DFT results

scheelite lutetium orthovanadate, evaluated at temperature T = 600 K by r2SCAN -> cubic forces at classical thermal displacements percent of harmonic 20, four phonon percent of heat carrying phonons scattering 6, tunnelling percent of conductivity 17